First-principles data

Crystal, Space group, System, Functional, Conduction band minimum below the vacuum level [eV], lab value
monoclinic Pb2CdO2I2, No. 12, "free-standing 2D crystal, 2L", r²SCAN+rVV10, 3.14, -
cubic ZnTe, No. 216, "(110) surface, film 17.1 angstroms in thickness", LDA, 3.50, ZnTe (F-43m): electron affinity = 3.5 eV (300 K)
tetragonal Cd2OS, No. 122, "(110) surface, film 5.8 angstroms in thickness", r2SCAN, 4.31, -
tetragonal CdTe, No. 136, "(100) surface, film 11.9 angstroms in thickness", vdW-DF-cx, 3.98, "CdTe (zinc blende, F-43m): electron affinity = 4.28 eV (300 K)"
monoclinic Rb2BaSn2Se4, No. 12, "(100) surface, film 8.1 angstroms in thickness", WC, 3.29, -
LiTiSi2O6, C2/c, "(110) surface, 12.6 Å film", HSEsol, 2.86, -
tetragonal InAl2P2Sb, No. 119, "(100) surface, film 8.2 angstroms in thickness", mBEEF, 4.10, -
ScTaO4, P2/m, "sheet, 3 layers", HSE06+D3(BJ), 3.98, -